Simulation summary

transition-state theory on HSE06-D3(BJ)//r2SCAN+rVV10 gives methoxo(methyl)bis(methylcyclopentadienyl)hafnium adsorbed on a full inhibitor layer of (dimethylamino)trimethylsilane (bound by SiMe3(NMe2) + H* → SiC3H9* + C2H7N; 2.8 per nm²), less one molecule per cell, on amorphous SiO2 with 4.1 OH per nm² (1.45 nm² cell) (remark: not checked against measurements; one patch of a glass that a learned potential made; the slab has a lower form; with estimated vibrations) an Arrhenius desorption activation energy of the intact molecule at 250 °C of 0.93 eV, a decadic logarithm of the molecular desorption rate constant in s⁻¹ at 150 °C of 7.7, a decadic logarithm of the molecular desorption rate constant in s⁻¹ at 250 °C of 9.8 and a decadic logarithm of the molecular desorption rate constant in s⁻¹ at 350 °C of 11.2.
r2SCAN meta-GGA gives an O atom (bonded to 3 In and 1 Zn; 3.19 Å from the defect) at interstitial H (charge -1; as H on metal; nearest metals Zn at 1.7 Å, Zn at 1.8 Å, In at 2.4 Å, In at 3.2 Å and Ga at 3.2 Å) in In-Ga-Zn oxide (amorphous, 4:2:3 metal atomic ratio) (remark: not checked against measurements; a learned potential made the glass; usually not the lowest form at this charge; includes a lasting rearrangement of the glass; without the cell's charged background, about 0.2 eV higher per unit of positive charge; with the core hole its sign may differ) an initial-state contribution to the O 1s binding energy shift from the average over O atoms in the defect-free film of 0.27 eV and an O 1s binding energy shift without final-state effects, relative to the same atom in the absence of the defect of 0.07 eV.
PBE0-D3(BJ) gives the gas-phase reaction Hf(OMe)4(NHMe2) → Hf(OMe)4 + HNMe2 a r(Hf-N), leaving ligand, reactant geometry of 2.428 Å, a cumulative Wiberg-Mayer bond order of the leaving ligand to the remaining fragment of 0.28, a relaxed bond force constant k_relaxed for the bond that dissociates of 82 N/m, a Σq_Bader over the atoms of the leaving ligand, reactant state of 0.07 e and an electronic bond dissociation energy without fragment relaxation of 121 kJ mol⁻¹.
r2SCAN+rVV10 predicts that the reaction N-Hf(NH2)2(NEtMe)* + NH3 → N-Hf(NH2)3* + HNEtMe (co-reactant's ligand exchange; following N-H* + Hf(NEtMe)4 → N-Hf(NEtMe)3* + HNEtMe and then N-Hf(NEtMe)3* + NH3 → N-Hf(NH2)(NEtMe)2* + HNEtMe and then N-Hf(NH2)(NEtMe)2* + NH3 → N-Hf(NH2)2(NEtMe)* + HNEtMe; the grafted Hf is bonded to one NH and one NH2 of the surface) on β-Si₃N₄ (0001) surface with NH₂ and NH densities of 6.0 and 6.0 nm⁻², respectively (slab model with a 1.50 nm² lateral cell) (remark: not checked against measurements) has an adsorption energy of the reactant before it reacts (negative values mean binding) of -0.59 eV, a reaction energy from separated reactants to separated products of 0.27 eV, a reaction energy at the most stable site found, from separated reactants to separated products of 0.18 eV, a ΔE_rxn from the separated reactants to the adsorbed products, prior to desorption of -0.17 eV and a ΔE_des of the gaseous product of 0.44 eV.
DFT-LDA predicts that Ge-doped monoclinic ZrO₂ (P21/c) with 6.25% of cation sites substituted (on a (111) polar-phase template at +2% epitaxial strain, in its own energetically favored orientation, one Zr₃₀Ge₂O₆₄ quasirandom configuration) (remark: not checked against measurements) has a shortest axis of the pseudocubic unit cell of 4.917 Å, an intermediate pseudo-cubic cell parameter of 5.091 Å and a longest pseudocubic axis of 5.266 Å.
r2SCAN meta-GGA gives an H atom (of a hydroxyl; nearest O at 0.985 and 1.76 Å; its O has In at 2.06 Å (which has 6 O), In at 2.17 Å (6 O)) at interstitial H (charge -1; as a hydroxyl; nearest metals In at 2.5 Å, In at 2.6 Å, In at 2.6 Å, Ga at 2.9 Å and In at 3.0 Å) in In-Ga-Zn oxide (amorphous, 1:2:1 metal atomic ratio) (remark: such values missed their lab check, which had only other elements; a learned potential made the glass; it may ionize in a larger cell; metals trap two of the electrons, and in HSE06 such forms are almost never as stable as charge +1; includes a lasting rearrangement of the glass) a ²H C_Q of 0.229 MHz and a quadrupole asymmetry parameter η of 0.10.
ωB97M-V with measured sublimation enthalpies gives conversion of one Mo(CH₂CHCHCH₂)₃(g) with 12 H₂O(g) to Mo(s), releasing 12 CO(g) and 21 H₂(g) (remark: this method missed its lab check) a Δ_rH(298 K) of 12.59 eV.
r2SCAN+rVV10 gives the etch step (*Ge)(*GeH)(*Si)SiH + H2O(g) + H2O(g) → (*Ge)(*GeH)(*Si)Si(OH) + H2(g) + H2O(g) (H2O replacing H, with a second H2O as the proton's relay) on Si₀.₅Ge₀.₅(100)-(2×1), with one H on each dimer atom (initial bond lengths at one Si site: Si–H 1.49 Å, Si–Si 2.36 Å, Si–Ge 2.40 and 2.45 Å, cell area 1.22 nm²) (remark: one random arrangement of the alloy) a r(Si–O) for the newly formed bond, product of 1.66 Å.
RPBE ΔSCF on r2SCAN+rVV10 geometries predicts that an O atom (in H2O; bonded to 2 H, and to Ir of the surface; donating an H bond to O) of reacted H2O2 (split into H2O (on Ir) and O (on Ir)) on Ir(111) (clean surface) (adsorption density 0.98 nm⁻²) (remark: not checked against measurements; other products may be lower) has an O 1s core-level shift relative to O bonded to H and O in gas-phase H₂O₂ (adsorbate-free surface's work function added) of -2.30 eV.
r2SCAN meta-GGA predicts that a substrate-free layer, 1.72 nm thick, parallel to the (111) plane of ZrN in Fm3̄m, #225 (13 atomic layers, symmetric Zr termination) (remark: not checked against measurements; magnetic here, unlike the bulk, perhaps spuriously) has an excess energy with respect to bulk at 0 K with metallic zirconium as the reference for surplus atoms of 0.157 eV per atom and a surface energy per nominal area at 0 K (excess atoms referenced to Zr metal) of 1.80 J/m².
scalar-relativistic Hartree-Fock predicts that an isolated Xe⁰–Hg⁰ atom pair (pair energy minus the sum of the isolated-atom energies, lowest state found) (remark: not checked against measurements) has an E_int at R = 0.4 Å of 9134.4 eV, an E_int at R = 0.45 Å of 6412.1 eV, an E_int at R = 0.5 Å of 4663.6 eV, an E_int at R = 0.6 Å of 2629.9 eV, an E_int at R = 0.7 Å of 1537.4 eV and an E_int at R = 0.8 Å of 939.1 eV.
r2SCAN-D4//ωB97X-D3(BJ) predicts that the gas-phase dissociative electron attachment e⁻ + B(vinyl)2 → B(vinyl)⁻ + C2H3 (remark: not checked against measurements) has a thermodynamic energy threshold E_thr at 0 K of 3.53 eV.
r2SCAN+rVV10//rev-vdW-DF2 gives NH₂* → NH* + H* on the Si-terminated C54-TiSi₂(111) surface (remark: the same calculation in rev-vdW-DF2 missed its lab check) a forward barrier E_a,fwd, referenced to the adsorbed reactant of 1.21 eV.
ωB97M-V/SMD//B3LYP-D4 predicts that the first intermediate in the aqueous cleavage of the Si-C bond of Si(CH2SiH3)2F-CH2SiH3 (a cluster model of SiC or SiCO) by water (3 further explicit waters, in pure water, associative path; at this point: adduct) has a Wiberg bond order (WBO) of the silicon–carbon bond to the leaving group of 0.70, an IAO charge on the central Si atom of 1.58 e, an IAO charge q(C) of the leaving atom of -1.10 e and a new-bond Si–O Wiberg index of 0.48.
RPBE//r2SCAN+rVV10 gives the reaction SiCl2(g) + CH3* → CH2(SiHCl2)* (insertion in a surface bond) at a surface Si atom at a step's edge on otherwise H-terminated 4H-SiC(0001̄) with bilayer steps (neighbouring Si site occupied by H, cell area 2.62 nm²) (remark: not checked against measurements) an adsorption energy of the reactant before it reacts (negative values mean binding) of 0.04 eV and an energy of reaction, from isolated reactants to product of -1.12 eV.
transition-state theory on rev-vdW-DF2//r2SCAN+rVV10 predicts that the reaction [C4H10O3P]* + Mo(cht)(CO)3 → [C4H10O3P]Mo(cht)(CO)2* + CO (Mo(cht)(CO)3 = tricarbonyl(cycloheptatriene)molybdenum) at a full inhibitor layer of butylphosphonic acid (bound by BuPO3H2 → PC4H10O3* + ½ H2; 5.6 per nm²) on pristine (100) surface of TiN (surface cell area 1.78 nm², p = 10 Pa) (remark: not checked against measurements; a structure isn't fully relaxed; from a constrained structure, not a true saddle; with estimated vibrations) has a log10 of the rate constant from the adsorbed state in s⁻¹ at 250 °C of -82.1.
HSE06 on r2SCAN geometries gives an O atom (bonded to 2 Ga and 1 Zn; 3.09 Å from the defect) at an O vacancy holding one H (charge +1; as H on metal; the missing O was bonded to 3 Ga; nearest metals Ga at 1.7 Å, Ga at 1.9 Å, Ga at 2.0 Å, Zn at 3.5 Å and Zn at 3.5 Å) in amorphous In-Ga-Zn oxide (In:Ga:Zn = 1:3:2) (remark: such values missed their lab check; a learned potential made the glass) a nuclear quadrupole coupling constant C_Q of ¹⁷O of 6.71 MHz.
HSE06 hybrid DFT predicts that an O vacancy near the interface of SiO2 on the polar faces of 4H-SiC (0.9 Å into the amorphous SiO2 from interface 1, the Si face, (0001), of 4H-SiC against SiO2, at a site bonded to 2 Si) (remark: one site in one model; shallow levels aren't counted) has a lowest-formation-energy charge state with the Fermi level at the valence band edge of 4H-SiC of 2 e and a most stable charge state when E_F lies at the CBM of 4H-SiC of 0.00 e.
rev-vdW-DF2//r2SCAN+rVV10 gives the reaction O-H* + Ru(tmm)(CO)3 → O-Ru(CO)3(tmm·H)* (Ru(tmm)(CO)3 = tricarbonyl(trimethylenemethane)ruthenium) at a full inhibitor layer of (dimethylamino)trimethylsilane (bound by SiMe3(NMe2) + H* → SiC3H9* + C2H7N; 3.0 per nm²) on hydroxylated monoclinic ZrO2(-111), with 4.5 bridging OH per nm² (1.33 nm² cell) (remark: not checked against measurements; from a constrained structure, not a true saddle) a transition-state energy relative to the separated reactants of 3.96 eV, an activation barrier from the adsorbed state of 4.35 eV and a TS energy on the inhibited surface relative to that on the uninhibited surface, each at its best site of 3.57 eV.
rev-vdW-DF2 predicts that Sb in place of one W atom 3.1 Å below the W(100) surface has a height of Sb relative to the top atomic plane of the clean surface of -3.08 Å, a displacement Δr of Sb from its nominal lattice site of 0.01 Å, a shortest Sb–W distance of 2.77 Å, a Bader charge on Sb of -0.17 e and a largest host-lattice atomic displacement u_max of 0.09 Å.
DFT-LDA predicts that 4L MoSe₂ (AbA/BcB/CbC/BcB) (anion positions in capital letters, lowest atomic plane first) (remark: not checked against measurements) has an a (constrained to the monolayer lattice constant a_ML) of 3.244 Å, an electrostatic potential jump from the vacuum below to the vacuum above of -69.4 mV and a P_2D (out of plane, positive upward) of -0.614 pC/m.
LAK on r2SCAN geometries gives the 12 Ga atoms in amorphous In-Ga-Zn oxide (In:Ga:Zn = 1:1:4) (defect-free, quenched sample 1) (remark: such values missed their lab check; a learned potential made the glass) a mean abs(C_Q) of Ga-71 over all sites of 15.6 MHz and a mean gallium-71 quadrupolar coupling magnitude C_Q for the 11 atoms with 4 oxygen nearest neighbours of 15.0 MHz.
r2SCAN+rVV10 gives the reaction Si-N + NH3 → Si-NH2 + H-N of one molecule with one Si-N bond in non-crystalline SiOCN with 11 atom % H (represented by Si₄₀O₄₀N₁₈C₁₀H₁₄) (at a representative 1.77 Å Si–N bond, attacked Si coordinated by 1 O, 2 N and 1 C, leaving N by 3 Si at 107° and 122° to the bond) (remark: not checked against measurements; the glass is a bond-switching model; other bonds change too) a pre-reactive complex energy relative to the separated reactants (free molecule and empty glass) of 1.53 eV.
r2SCAN with HSE06 band edges predicts that germanium incorporated on the zinc sublattice (Ge_Zn) in ZnInGaO₄ in R3m, #160 (remark: a further charge may be stable) has a highest stable charge state of 2 e and a q_min (lowest stable charge state) of 0.00 e.
HSE06 + Boltzmann transport with a constant mean free path predicts that SrPd₂Si₂ in I4/mmm, #139 (geometry optimized at the r²SCAN level) (remark: not checked against measurements) has a three-axis-averaged transverse orbital Δρ/ρ(0) at Bℓ = 100 T nm (ℓ the mean free path) of 1.3 %, a three-axis-averaged transverse orbital Δρ/ρ(0) at Bℓ = 1000 T nm (ℓ the mean free path) of 34 %, a longitudinal orbital magnetoresistance Δρ/ρ at Bℓ = 100 T nm, averaged over three axes of 0.72 % and a longitudinal orbital magnetoresistance Δρ/ρ at Bℓ = 1000 T nm, averaged over three axes of 17 %.
ωB97M-V/SMD//B3LYP-D4 predicts that the aqueous reaction CH3COOH + Si(NH2)3(NHSiH3) → Si(NH2)3(OC(O)(CH3)) + SiH3(NH2) (undissociated molecules at 1 mol/L in pure water, no explicit solvent) (remark: checked against only a few measurements) has a Gibbs free energy of reaction at 25 °C of -27.1 kJ mol⁻¹ and an electronic energy difference ΔE_el (products minus reactants) of -20.6 kJ mol⁻¹.
r2SCAN meta-GGA gives an O atom (bonded to 1 Ga and 2 Zn; 3.71 Å from the defect) at interstitial H (charge -1; as a hydroxyl; nearest metals Ga at 2.3 Å, Zn at 2.3 Å, Zn at 2.4 Å, Zn at 2.6 Å and Zn at 2.7 Å) in amorphous Ga-Zn oxide (Ga:Zn = 1:2) (remark: not checked against measurements; a learned potential made the glass; metals trap two of the electrons, and in HSE06 such forms are almost never as stable as charge +1; includes a lasting rearrangement of the glass; without the cell's charged background, about 0.2 eV higher per unit of positive charge; with the core hole its sign may differ) an initial-state contribution to the O 1s binding energy shift from the average over O atoms in the defect-free film of -0.78 eV and an O 1s binding energy shift without final-state effects, relative to the same atom in the absence of the defect of -0.18 eV.
ωB97M-V//r2SCAN+rVV10 with a CCSD(T) cluster correction gives the reaction BH3(g) + H* → BH2* + H2(g) (exchange with a surface group; the two bonds swap partners) at a surface Si atom at a step's edge on H-covered Si(001)-2×1 with unrebonded SB steps (4.73 nm² cell) (remark: not checked against measurements) an adsorption energy of the reactant before it reacts (negative values mean binding) of -0.61 eV, a reaction energy from separated reactants to separated products of 0.09 eV, a ΔE_rxn from the separated reactants to the adsorbed products, prior to desorption of 0.05 eV and a ΔE_des of the gaseous product of 0.03 eV.
DFT-LDA gives monoclinic (P21/c) ZrO2 with Ga on 6.25% of the cation sites and compensating vacancies on 1.56% of the O sites (clamped to the polar phase's (111) plane at +3% biaxial strain, in its own lowest orientation, one quasi-random Zr30Ga2O63 cell) (remark: not checked against measurements) a calculated energy band gap (counting any defect levels) of 3.63 eV.
r2SCAN+rVV10 gives initially clean Ge(100)-p(2×2) with buckled dimers after adsorption of 4.7 Cl atoms per nm² (periodic surface cell, 1.28 nm² in area) (remark: this method missed its lab check on level shifts) an E_VBM − E_vac for the upper half of the slab of -6.19 eV and a conduction band minimum of the slab's upper half relative to vacuum of -5.36 eV.
ωB97M-V//ωB97X-D3(BJ) predicts that the gas-phase dissociation InMe2(NC4H8) → InMe(NC4H8) + CH3 (ligand: pyrrolidino) (remark: not checked against measurements) has a D_0 of 2.79 eV.
ωB97M-V//ωB97X-D3(BJ) gives the gas-phase abstraction MoO2F2 + SiH3 → MoO2F + SiH3F (remark: this method missed its lab check on activation energies; a far lower saddle may exist) a ΔH‡(298 K) relative to separated reactants on the doublet surface of -14.1 kJ mol⁻¹.